DFT results

When the θ-alumina (100) surface [C2/m] (11.6 Å film) is calculated with HSE06@PBE, the VBM depth below vacuum is 8.3 eV.

When the SnSiGe (010) surface [Cm] (8.4 Å film, hydrogen-capped) is calculated with DFT-PBEsol, the VBM depth below vacuum is 4.6 eV.

When a slab cut parallel to the (100) plane of gallium oxide (Ga₂O₃) (about 12 Å thick, with In for the outermost Ga) is calculated with HSE06+D3(BJ), the VBM depth below vacuum is 7.7 eV.

When a 2D slab of α-bismuth selenide (3 layers) is calculated with RPBE, the VBM depth below vacuum is 5.4 eV.

When a sheet of MnBiSbTe4 is calculated with DFT-PBE, the VBM depth below vacuum is 4.4 eV.

We ran DFT-PBEsol on the YScInN₃ (110) surface [I4mm] (4.7 Å film) and found that its VBM depth below vacuum is 3.6 eV.

When a 2D slab of ZrSeS₂ is calculated with DFT-r2SCAN (remark: doubtful), the VBM depth below vacuum is 6.0 eV.

We ran HSE06@PBE on a (110)-oriented surface of stishovite (silica) [P4₂/mnm] (14.8 Å film) and found that its VBM depth below vacuum is 9.3 eV. Experiment gives SiO2 (amorphous) an ionisation energy of 9.4 eV.

We ran PBE+D3(BJ) on a (001)-oriented surface of lithium fluoride (LiF) [Fm3̄m] (16.0 Å film) and found that its VBM depth below vacuum is 7.6 eV. When LiF (Fm-3m) is measured, the ionisation energy is 12.3 eV (approximate; called work function, vacuum level to valence band top).

When the Al₅As₄Sb (112̄0) surface [R3m] (8.2 Å film) is calculated with DFT-HSE06, the VBM depth below vacuum is 5.6 eV.

We ran DFT-PBE on a 2D slab of MoSeTe [P6₃mc] (2 layers) (remark: doubtful) and found that its VBM depth below vacuum is 5.5 eV.

We ran MS2 on a 2D slab of InGa₃Se₄ [Cm] (1 layer) (remark: doubtful) and found that its VBM depth below vacuum is 6.1 eV.

We ran DFT-PBE on the (101) surface of Li2PdH4 [I4/mmm] (14.7 Å film) and found that its VBM depth below vacuum is 5.5 eV.

We ran PBEsol+D3 on a sheet of Ga2TeSe [P-3m1] (1 layer) (remark: doubtful) and found that its VBM depth below vacuum is 5.1 eV.

When the In₂AsP (112̄0) surface [P3m1] (8.4 Å film) is calculated with DFT (LDA), the VBM depth below vacuum is 5.4 eV.

We ran DFT (LDA) on the MgCdSe₂ (112̄0) surface [P3m1] (4.3 Å film) and found that its VBM depth below vacuum is 6.4 eV.